Simulation summary

Formula & Symmetry & System & experiment & Method & Result \\
\hline
dilithium oxide & Fm$\bar{3}$m & - & formation enthalpy -142.6 kcal/mol, or -2.061 eV/atom (anti-fluorite, 298 K) & PBE+D3(BJ) & enthalpy of formation -1.95 eV atom⁻¹ \\
CdHgZn3S5 & R3m & (11-20) surface, 3.9 Å film & - & PBEsol & average nearest-neighbor distance 2.306 angstrom; vertical distance between the film's topmost and bottommost nuclei 2.684 angstrom; minimum atomic pair distance r$_{min}$ 2.238 angstrom \\
BNbS4 & I41/amd & - & - & PBE0@PBE & calculated band gap E$_g$ 2.02 eV \\
Ti$_3$CN$_2$ & Immm & - & - & WC & mean density of states in a window of roughly ±0.4 eV centred on E$_F$ 0.337 states/eV per atom \\
YCu & - & film, in (110) orientation,, about 7 Å thick, with Sc for the outermost Y & - & PBEsol & mean density of states in a window of roughly ±0.2 eV centred on E$_F$ 1.075 states/eV per atom \\
Al2NP & P3m1 & - & - & SevenNet-0 (machine-learned potential) & lowest Γ-point phonon frequency excluding acoustic modes (imaginary reported as negative) 153.4 cm-1 \\
ordered Ta$_{0.4}$Nb$_{0.6}$N & P$\bar{6}$m2 & neutral niobium-site vacancy (VNb) (site 2 of 2), 40-atom cell & - & r²SCAN+D3(BJ)-ATM & mean density of states in a window of roughly ±0.4 eV centred on E$_F$ 0.191 states/eV per atom \\
Ni4CuAl5 & P4/m & neutral Al-on-Ni antisite, 30-atom cell, from the pure elements & - & r2SCAN & E$_f$ 1.81 eV \\